First-principles data

r2SCAN predicts that FeSnSe2 in Pmmn has a holes' distance to the next band at their edge of 0.61 eV, an electrons' least distance to the next band, among the states near their edge of 0.15 eV and a holes' least distance to the next band, among the states near their edge of 0.35 eV.

r²SCAN+rVV10 gives manganese tribromide (MnBr3) in P-1 a holes' distance to the next band at their edge of 0.51 eV, an electrons' least distance to the next band, among the states near their edge of 1.64 eV and a holes' least distance to the next band, among the states near their edge of 0.25 eV.

r²SCAN+rVV10 gives ThAsBr in Pmmn a holes' distance to the next band at their edge of 0.74 eV, an electrons' least distance to the next band, among the states near their edge of 0.13 eV, a holes' least distance to the next band, among the states near their edge of 0.64 eV and a mean hole mass within the layers of 0.28 mₑ.

r²SCAN+rVV10 predicts that NaGeH(OH) in R-3m has a holes' distance to the next band at their edge of 0.00 eV, an electrons' least distance to the next band, among the states near their edge of 2.45 eV, a holes' least distance to the next band, among the states near their edge of 0.00 eV and a mean electron mass within the layers of 0.07 mₑ.

r²SCAN+rVV10 gives mercury(I) perrhenate (HgReO4) in P21/c a holes' distance to the next band at their edge of 0.01 eV, an electrons' least distance to the next band, among the states near their edge of 0.00 eV, a holes' least distance to the next band, among the states near their edge of 0.00 eV, a distance from the electrons' edge to the other spin's of 0.00 eV and a distance from the holes' edge to the other spin's of 0.00 eV.

r2SCAN predicts that Ga3BO6 in Cm has a holes' distance to the next band at their edge of 0.14 eV, an electrons' least distance to the next band, among the states near their edge of 2.43 eV, a holes' least distance to the next band, among the states near their edge of 0.03 eV, a distance from the electrons' edge to the other spin's of 0.00 eV and a distance from the holes' edge to the other spin's of 0.00 eV.

r²SCAN+rVV10 gives In2O2ICl in Pmm2 a holes' distance to the next band at their edge of 2.18 eV, an electrons' least distance to the next band, among the states near their edge of 2.37 eV, a holes' least distance to the next band, among the states near their edge of 1.65 eV and a mean electron mass within the layers of 0.28 mₑ.

r²SCAN+rVV10 gives beta-vanadium(V) oxide a holes' distance to the next band at their edge of 0.02 eV, an electrons' least distance to the next band, among the states near their edge of 0.07 eV, a holes' least distance to the next band, among the states near their edge of 0.00 eV and a mean electron mass within the layers of 0.79 mₑ.

r²SCAN+rVV10 predicts that RbSn2IBr4 in I4/mcm has a holes' distance to the next band at their edge of 0.21 eV, an electrons' least distance to the next band, among the states near their edge of 0.93 eV and a holes' least distance to the next band, among the states near their edge of 0.03 eV.

r2SCAN predicts that Ca2ZnN2 in I4/mmm has a holes' distance to the next band at their edge of 0.00 eV, an electrons' least distance to the next band, among the states near their edge of 2.87 eV, a holes' least distance to the next band, among the states near their edge of 0.00 eV and a mean mass of the heavier carrier of 1.24 mₑ.

r²SCAN+rVV10 predicts that KMnP in P4/nmm has a holes' distance to the next band at their edge of 0.00 eV, an electrons' least distance to the next band, among the states near their edge of 0.00 eV and a holes' least distance to the next band, among the states near their edge of 0.00 eV.

r²SCAN+rVV10 predicts that RuBi4Br2 in C2/m has a holes' distance to the next band at their edge of 0.75 eV, an electrons' least distance to the next band, among the states near their edge of 0.28 eV, a holes' least distance to the next band, among the states near their edge of 0.21 eV and a mean mass of the heavier carrier of 3.21 mₑ.